orthorhombic YPtGa (space group Pnma); r²SCAN; formation energy -1.20 eV/atom
cubic ZrNb3N4 (space group Pm-3m); r²SCAN; formation energy -1.31 eV/atom
monoclinic Ti4TaRe (space group C2/m); r²SCAN; formation energy -0.18 eV/atom
orthorhombic Y5AsSe4 (space group Immm); r²SCAN; formation energy -2.00 eV/atom
rhombohedral ZnCoF6 (space group R-3); r²SCAN+U; formation energy -2.07 eV/atom
orthorhombic SrRuO3 (space group Pnma); r²SCAN; formation energy -2.05 eV/atom
YNi2In (space group Pmma); revTPSS; formation energy -0.46 eV/atom
tetragonal Sc4FeAl3 (space group P4/mmm); r²SCAN; formation energy -0.37 eV/atom